Compound  Case  Theory  Remark  Result
BaTiO3 (perovskite, 8 f.u. cell, 2 Nd in place of Ba, 2 Al in place of Ti)  one quasi-random cell, stress-free, space group Cm  r2SCAN+rVV10  not checked against measurements  average Al bond length 1.965 angstrom; minimum Al bond distance d_min 1.949 angstrom; effective coordination number of Al 6; largest Al displacement magnitude u_max from ideal positions 0.01 angstrom; largest O displacement magnitude u_max from ideal positions 0.15 angstrom
(10-10)-oriented 180° domain wall in Al0.500Zn0.250Hf0.250N with the wurtzite structure  the zigzag inversion boundary IDB*, one random arrangement of 216 sites  r2SCAN+rVV10  -  lav(Al), domain interior 1.908 angstrom; lav(Zn), domain interior 2.052 angstrom; lav(Hf), domain interior 2.056 angstrom; lav(Al), domain wall 1.907 angstrom; lav(Zn), domain wall 2.044 angstrom; lav(Hf), domain wall 2.067 angstrom